[r2SCAN] TiAl3C3 (P63/mmc): v_F (rms) = 5.41 10⁵ m/s, plasma frequency ω_p along a = 4.57 eV, Drude plasma frequency for E ∥ b = 4.57 eV, Drude plasma frequency for E ∥ c = 0.69 eV